formula  symmetry  case  functional  remark  result  experimental value
LaLu3Te4F4  Imm2  -  PBEsol  -  directional harmonic mean hole mass ⟨1/mh*⟩⁻¹ 0.350 m0; shear modulus (VRH average) 43.97 GPa; isotropic Young's modulus in the Voigt–Reuss–Hill (VRH) scheme 112.2 GPa; Poisson's ratio (Voigt–Reuss–Hill average) 0.276; longitudinal sound speed in the polycrystalline material 4.114 km s⁻¹  -
AuPt2  Fd-3m  -  r2SCAN-L  -  cell volume per atom 17.5 Å3/atom  -
NbV3W2  P3m1  -  HSE06  -  calculated electronic band gap 0.00 eV  -
Sc2GeTe4  C2/m  -  LDA  -  formation energy per atom -0.88 eV per atom  -
LaPtSb  F-43m  -  r²SCAN  -  conduction-band effective mass 0.03 m0  -
C3Y2Zr  I4/mmm  -  r²SCAN  -  formation energy per atom -0.42 eV per atom  -
AlScSi  I41md  -  PBEsol  without LO-TO splitting  highest Γ-point phonon frequency 523 cm^-1  -
AlN2RuTi4  P-6m2  -  r²SCAN  -  cell volume per atom 12.6 Å3/atom  -
γ-P3N5  Imm2  at 8 GPa  HSE06  -  calculated electronic band gap 4.29 eV  P3N5 (amorphous): optical gap 5.1 eV (film, approximate value)
HgNbRh2  I4/mmm  -  SevenNet-l3i5 (machine-learned potential)  doubtful: it relaxed to a cell whose proportions differ from the given one's by over 8%  lowest zone-centre optic mode frequency (negative when imaginary) -67.61 cm^-1  -
Br5Cs2Mo  P4/mmm  -  vdW-DF2  not the ground state  magnetic moment 0.38 μ_B/atom  -
FeAsTe  P21/c  -3% uniaxial strain along [010], other dimensions held  HSE06  -  calculated Eg^dir 1.676 eV; elastic strain energy 14.84 meV atom⁻¹; uniaxial normal stress (compression negative) -9.403 GPa  -
GeSi2Sn  R3m  +0.8% (0001) biaxial strain  r2SCAN-L  -  cell volume per atom 24.4 Å3/atom  -
CuY3Zn2  P4/mmm  -  AM05  -  cell volume per atom 21.3 Å3/atom  -
HfVW2  Cmmm  -  PBEsol  -  intrinsic resistivity at 300 K 16.9 μΩ cm  -
RbMoTeO6  P312  +1% uniaxial strain along [0001]  HSE06  -  calculated electronic band gap 0.00 eV  -